Formula; Symmetry; System; Method; Result
Hf2MnB2; P4/mbm; (101) surface, 4.4 Å film; hybrid DFT (HSE06); density of states within about 0.2 eV of the Fermi level 0.411 states/eV per atom
hexagonal Fe3As; P63/mmc; (0001) face, thickness t = 10.5 Å; r2SCAN+rVV10; "density of states within about 0.2 eV of the Fermi level 0.671 states/eV per atom; spin polarisation near the Fermi level -45.34 %; largest spin moment on one atom 2.952 μB"